[optB88-vdW] TaTiCN [No. 31]: theoretical band gap = 0.00 eV
[HSE] Co3Cd2B2 [No. 65]: theoretical band gap = 0.00 eV